First-principles data

1. Zr2NiCu3Si4 [P-4m2], Ag substituting for Cu (site 1 of 3), 1 in 12: SOGGA (remark: doubtful: it includes the strain energy of another functional's geometry) energy of substitution 1.21 eV
2. RuIn3 [No. 62]: r2SCAN V/N 20.7 Å3/atom
3. Mo7CrN8 [No. 156], Bi atom occupying a Mo lattice site (BiMo) (site 3 of 3), 1 in 14: LDA D(E) averaged from about 0.4 eV below to about 0.4 eV above EF 0.478 states/eV per atom, spin polarization near the Fermi level -1.69 %, total spin moment ms of the cell 0.455 Bohr magnetons, max. atomic spin moment ms 0.490 Bohr magnetons
4. Co5InAl4 [No. 123], (110)-oriented surface, 8.0 Å film: rVV10 D(E) averaged from about 0.2 eV below to about 0.2 eV above EF 0.843 states/eV per atom
5. Fr2YInI6 [No. 225]: DD-r²SCANH calculated largest gap near EF 4.196 eV, calculated energy gap between occupied and unoccupied states 4.196 eV
6. MgMnIn4S8 [No. 160], P atom occupying a S lattice site (PS) (next to 3 In and 1 Mg), 1 in 16: PBEsol+DMFT (remark: not the ground state) largest local d moment surviving at long times in the paramagnet 4.722 Bohr magnetons, largest instantaneous d-shell moment m_inst 4.752 Bohr magnetons
7. La2Ni3Ge [No. 187]: r2SCAN unit-cell edge length a 4.116 Å, cell length c 8.217 Å, density 7.253 g/cm^3, average nearest-neighbor distance ⟨dNN⟩ 2.620 Å, closest atom–atom distance 2.376 Å
8. CrAl12, (001) film, about 8 Å thick, with Ga for the outermost Al: r2SCAN (remark: doubtful) work function 4.25 eV
9. MgZrCo4 [No. 216], In atom occupying a Mg lattice site (InMg), 1 in 4: r2SCAN (remark: doubtful) total spin moment ms of the cell 21.81 Bohr magnetons
10. Zr3TiWSi3 [P-6c2]: PBEsol D(E) averaged from about 0.4 eV below to about 0.4 eV above EF 0.605 states/eV per atom
11. Ag4Al5 [No. 2], (001)-oriented surface, 13.5 Å film: HSE06 calculated bandgap energy 0.00 eV
12. NbIr2Rh [No. 123], Mo atom occupying a Nb lattice site (MoNb), 1 in 8: r²SCAN+SOC D(E) averaged from about 0.4 eV below to about 0.4 eV above EF 0.448 states/eV per atom
13. SrCaNiZn [R3m], (11-20) surface, 4.2 Å film: HISS work function 2.65 eV
14. bct Sn [No. 139], (001)-oriented surface, 16.9 Å film: HSE06 work function 4.09 eV [expt.: Sn (I41/amd): work function = 4.3 eV (clean surface)]
15. Cd2ZnSe3 [P3m1], Ag substituting for Cd (site 2 of 2), 1 in 8: PBEsol energy of substitution 1.57 eV
16. Ag3In [No. 12]: r2SCAN unit-cell edge length a 5.874 Å, lattice parameter b 5.874 Å, cell length c 8.998 Å
17. Ba3Ag4Sn2 [No. 12], (010)-oriented surface, 4.8 Å film: HISS work function 2.76 eV
18. TiNbMoAl5 [No. 123]: r2SCAN unit-cell edge length a 3.916 Å, cell length c 8.222 Å
19. Nb5Se4 [I4/m], V substituting for Nb (7-fold site), 1 in 15: r2SCAN unit-cell edge length a 9.901 Å, cell length c 3.450 Å, average bond length at the dopant site (7 nearest neighbors) 2.660 Å, relative change in mean atomic volume -0.837 %
20. Cs2MnSnTe4 [No. 70], (001)-oriented surface, 6.3 Å film: PBEsol surface energy σ 0.11 J/m^2
21. Hf4CN [No. 109], (110)-oriented surface, 8.0 Å film: PBEsol work function 3.38 eV
22. Sc2Se2Te [No. 71]: HISS calculated largest gap near EF 1.915 eV, calculated energy gap between occupied and unoccupied states 1.915 eV
23. RhSnS [No. 2], Te atom occupying a S lattice site (TeS), 1 in 12: PBEsol energy of substitution 0.85 eV
24. Pb3PdO4 [No. 139]: r2SCAN reflectance at 589 nm 40.70 %, real refractive index (589 nm) 3.939, Im(ñ) at 589 nm 1.476, real refractive index (193 nm) 1.630, Im(ñ) at 193 nm 1.805
25. Y4AgIn [No. 123], (110)-oriented surface, 10.0 Å film: HISS (remark: doubtful: it includes the strain energy of another functional's geometry) surface energy σ 0.93 J/m^2
26. La2Pt3SnSi4 [C222]: mBEEF D(E) averaged from about 0.4 eV below to about 0.4 eV above EF 0.291 states/eV per atom
27. MgZr3Co2 [No. 123], (110)-oriented surface, 8.6 Å film: PET-OMat-S (machine-learned potential) surface energy σ 1.09 J/m^2
28. ZrTi3C2 [No. 164], P atom occupying a C lattice site (PC) (next to 6 Ti), 1 in 12: r2SCAN D(E) averaged from about 0.4 eV below to about 0.4 eV above EF 0.719 states/eV per atom
29. akimotoite (MgSiO3) [R-3]: DD-r²SCANH calculated largest gap near EF 10.30 eV, calculated energy gap between occupied and unoccupied states 10.30 eV [expt.: MgSiO3 (enstatite, Pbca): band gap = 8.8 eV (300 K, normal-incidence specular reflectance)]
30. InSn3Bi [No. 11], (001)-oriented surface, 8.7 Å film: HSE12s+SOC work function 4.20 eV
31. Si7C4Ge3 [No. 146], N atom occupying a C lattice site (NC) (site 2 of 2), 6.25% N: HSE06 calculated largest gap near EF 1.169 eV, calculated energy gap between occupied and unoccupied states 0.000 eV
32. BaSr3O3 [No. 160]: PBEsol V/N 27.0 Å3/atom